Calculated properties

## In1 La4 Rh1 (001) (C2/c), 8.4 Å film
r²SCAN results
DOS within ~0.2 eV of E_F: 1.202 states/eV per atom

## Ag1 Pd1 Y2 (110) (P4/mmm), 19.8 Å film
v2-sregTM results
remark: doubtful
DOS within ~0.2 eV of E_F: 0.737 states/eV per atom

## S1 Sb4 Sc5 (100) (I4/mmm), 8.1 Å film
HSE06 results
DOS within ~0.2 eV of E_F: 0.307 states/eV per atom

## Al5 Fe4 Ga1 (110) (P4/mmm), 6.2 Å film
HSE06 results
DOS within ~0.2 eV of E_F: 0.232 states/eV per atom
spin polarisation near the Fermi level: 8.03 %
maximum site-projected spin moment: 2.787 μ_B

## Au1 Ca1 In1 Mg1 (110) (C2/m), 12.4 Å film
r²SCAN results
DOS within ~0.2 eV of E_F: 0.522 states/eV per atom

## Al1 Ru5 Ti4 (101) (P4/mmm), 6.0 Å film
r²SCAN results
DOS within ~0.2 eV of E_F: 0.447 states/eV per atom

## ScNbB3 (Cmcm), (001) surface, 10.9 Å film
HSE06 results
DOS within ~0.2 eV of E_F: 0.292 states/eV per atom

## La1 P2 Pd1 Rh1 (100) (P4/nmm), 8.4 Å film
PBEsol results
DOS within ~0.2 eV of E_F: 0.619 states/eV per atom